First-principles data

Calculations on TaF5(ads) → TaF4(ads) + F(ads) on Al3Ta(110) (Al termination, Ta precoverage 17.9 nm⁻²) (1.4 nm² of surface per periodic cell) with optB88-vdW//rev-vdW-DF2 (remark: the same calculation in rev-vdW-DF2 missed its lab check on clean surfaces' barriers; an adsorbed state may be short-lived; it may split as it lands) yield a forward barrier Ea,fwd, referenced to the adsorbed reactant of 0.15 eV.
Calculations on Pt(MeCp)Me3 adsorbed on bare GaN(10-10) (molecularly adsorbed at 1.01 per nm²) with r²SCAN+rVV10 (remark: not checked against measurements; partly dissociated, with a bond stretched by over 18%; at best metastable, as a reacted form is lower in r2SCAN+rVV10) yield an energy of adsorption, negative when adsorption is favorable of -1.73 eV.
Calculations on AlSb:Cd (F-43m, N_Cd = 2.7×10²⁰ cm⁻³, 1.56% of Al sites) (non-SOC calculation, ordered array of charge-neutral dopants, undoped r2SCAN+rVV10 cell parameters) with LAK on r²SCAN geometries (remark: the same calculation in HSE06 missed its lab check) yield a calculated ΔEg (undoped host, same hole density, jellium background) of 0.007 eV, an optical effective mass for the same hole doping modelled by a uniform neutralising background instead of dopants of 0.406 m_e and an unscreened plasma frequency ħω_p (undoped host, same hole density, compensating jellium) of 0.954 eV.
Calculations on gaseous OiPr (name: isopropoxyl radical) with binary-encounter-Bethe (BEB) theory on G0W0 levels//ωB97X-D3(BJ) (remark: not checked against measurements) yield a σ_ion (total, electron impact, 12 eV) of 0.109 Å², a σ_ion (total, electron impact, 15 eV) of 0.727 Å², a σ_ion (total, electron impact, 20 eV) of 2.81 Å², a σ_ion (total, electron impact, 30 eV) of 6.16 Å², a σ_ion (total, electron impact, 50 eV) of 9.13 Å² and a σ_ion (total, electron impact, 70 eV) of 9.91 Å².